{"formula": "gaseous Zr(C12H28N2Si2)2 (C12H28N2Si2 has SMILES C[Si](C)(C)[N-]C1CCCCC1[N-][Si](C)(C)C)", "case": "from the crystal with space group P31, 3 formula units per primitive cell", "xc": "rev-vdW-DF2", "dipole moment [D]": 0.00, "⟨Zr–N⟩ [Å]": 2.076}
{"formula": "gaseous Ta(CH3C(O)O)(CH3)3Cl", "xc": "ωB97X-D3(BJ)", "dipole moment [D]": 3.96}
{"formula": "gaseous Al3Dy(Me)12", "case": "from the crystal with space group P21/c, 8 formula units per primitive cell", "xc": "rev-vdW-DF2", "dipole moment [D]": 0.01, "⟨Al–C⟩ [Å]": 2.040, "⟨Dy–C⟩ [Å]": 2.511, "mean bridged Al-Dy distance [Å]": 3.063}
{"formula": "gaseous Sc(CH3O)2Cl", "xc": "ωB97X-D3(BJ)", "dipole moment [D]": 3.81}
{"formula": "gaseous Ti(CH3CH(CH3)O)3Cl", "xc": "ωB97X-D3(BJ)", "dipole moment [D]": 4.19}
{"formula": "gaseous ZrCl3(NiPr2)", "case": "name: trichloro(diisopropylamido)zirconium", "xc": "ωB97M-V without VV10//ωB97X-D3(BJ)", "dipole moment [D]": 4.32}
{"formula": "gaseous AlC12H24N3Si2, the monomer of Al2(C11H21N3Si2)2(Me)2 (C11H21N3Si2 has SMILES C[Si](C)(C)N=c1cccc([N-][Si](C)(C)C)[n-]1)", "case": "from the crystal with space group P21/c, 4 formula units per primitive cell", "xc": "rev-vdW-DF2", "dipole moment [D]": 5.24}
{"formula": "gaseous Sn(CH3O)(CH3)3", "xc": "ωB97X-D3(BJ)", "dipole moment [D]": 2.08}
{"formula": "gaseous PdCpH", "case": "name: (cyclopentadienyl)hydridopalladium", "xc": "ωB97M-V without VV10//ωB97X-D3(BJ)", "dipole moment [D]": 1.18}
{"formula": "gaseous Sn(CH3C(O)O)(CH3)3", "xc": "ωB97X-D3(BJ)", "dipole moment [D]": 1.54}
{"formula": "gaseous Ir(C2H4)CpCl2", "xc": "ωB97X-D3(BJ)", "dipole moment [D]": 7.76}
{"formula": "gaseous Ru(vtms)(CO)3", "case": "name: tricarbonyl(vinyltrimethylsilane)ruthenium", "xc": "ωB97M-V without VV10//ωB97X-D3(BJ)", "dipole moment [D]": 2.25}
{"formula": "gaseous Pt(CH3O)2F4", "xc": "ωB97X-D3(BJ)", "dipole moment [D]": 5.56}
{"formula": "gaseous MoH(Si(OSiH3)3)Cp2", "xc": "ωB97X-D3(BJ)", "dipole moment [D]": 4.59}
{"formula": "gaseous Re(C10H15)(CO)3 (C10H15 has SMILES CC1=C(C)CC(C)=C(C)[CH-]1)", "case": "from the crystal with space group P21/c, 4 formula units per primitive cell, hypothetical packing copied from the Mn analogue", "xc": "rev-vdW-DF2", "dipole moment [D]": 5.60, "lowest normal-mode frequency (harmonic) [1/cm]": 39, "⟨Re–C⟩ [Å]": 2.181}
{"formula": "gaseous Y(C17H29)(C8H8)", "case": "from the crystal with space group P21/c, 4 formula units per primitive cell", "xc": "rev-vdW-DF2", "dipole moment [D]": 2.05, "⟨Y–C⟩ [Å]": 2.578}
{"formula": "gaseous YCl3(PMe3)", "case": "name: trichloro(trimethylphosphine)yttrium", "xc": "ωB97M-V without VV10//ωB97X-D3(BJ)", "dipole moment [D]": 5.16}
{"formula": "gaseous Ti(OH)4", "xc": "ωB97X-D3(BJ)", "dipole moment [D]": 0.01}
{"formula": "gaseous MoO(Si(OH)3)Cl3", "xc": "ωB97X-D3(BJ)", "remark": "a species has a lower, rearranged form", "dipole moment [D]": 1.29}
{"formula": "gaseous SiBr(N(CH3)2)3", "xc": "ωB97X-D3(BJ)", "dipole moment [D]": 2.69}